Computed values

Formula & Symmetry & System & measured & Theory & Remark & Heat of formation [eV atom⁻¹] \\
\hline
SnGeAs2 & I-42d & - & - & OFR2 & - & 0.15 \\
SrAu4Bi4 & I4/m & - & - & DFT (LDA) & - & -0.17 \\
Sc2NiPd & P4/mmm & - & - & PET-OMat-S (machine-learned potential) & - & -0.69 \\
BaSrLaTaO6 & Cm & - & - & DFT (LDA) & doubtful: it includes the strain energy of another functional's geometry & -3.41 \\
Al4Se3S2 & C2/m & - & - & TM & doubtful: it includes the strain energy of another functional's geometry & -0.73 \\
orthorhombic Sb2Se3 & Pnma & - & formation enthalpy -127.7 kJ/mol (298 K) & DFT-r2SCAN & doubtful: it includes the strain energy of another functional's geometry & -0.28 \\
Pd4AgAu2 & C2 & C2 order & - & DFT-r2SCAN & - & -0.08 \\
Mg3Pd4Pb2 & P-3m1 & - & - & MACE-MPA-0 (machine-learned potential) & - & -0.45 \\
Sc3Hf2TaRu6 & Cmmm & - & - & SevenNet-l3i5 (machine-learned potential) & - & -0.72 \\
MnCoSi & P-62m & - & - & DFT-HSE06 & doubtful: it includes the strain energy of another functional's geometry & -0.26 \\
2H-WSSe & P63mc & - & - & r2SCAN+rVV10 & doubtful: it includes the strain energy of another functional's geometry & -0.78 \\
Cd4SnS5 & I4/mmm & - & - & AM05 & doubtful: it includes the strain energy of another functional's geometry & -0.51 \\
Ag6SbPS6 & R3 & - & - & DFT-r2SCAN & - & -0.19 \\
W2Nb2CN & P3m1 & - & - & DFT-PBEsol & - & -0.41 \\
HfSi5C3Ge3 & P3m1 & - & - & DFT-r2SCAN & - & 0.18 \\
LiMnAu2 & Fm-3m & - & - & TM & - & -0.21 \\